Calculated properties

CaPbTi2O6 (Pmm2) by r2SCAN -> volume per atom 12.9 A^3/atom